{"formula": "reaction Ru(PhEt)(chd)* → Ru(PhEt)* + chd* on Ru(0001) precovered with 7.5 NH per nm²", "case": "1.59 nm² cell, PhEt: ethylbenzene, chd: 1,3-cyclohexadiene", "xc": "harmonic transition-state theory on optB88-vdW//rev-vdW-DF2", "remark": "the same calculation in rev-vdW-DF2 missed its lab check on clean surfaces' barriers; DFT didn't follow the whole path; may be too fast, as any rise to the separated fragments isn't counted", "log10 of the forward rate constant in s⁻¹ (200 °C)": -8.5, "log10 of the forward rate constant in s⁻¹ (300 °C)": -4.8, "log10 of the forward rate constant in s⁻¹ (400 °C)": -2.2, "log10 of the reaction probability per collision from the gas (300 °C, if the layer doesn't block it)": -12.8}